[PET-OMat-S+D3(BJ) (machine-learned potential)] ScIn3Al2N6 (space group Cm, #8), neutral interstitial N, 36-atom cell, from the pure elements: formation enthalpy = 2.57 eV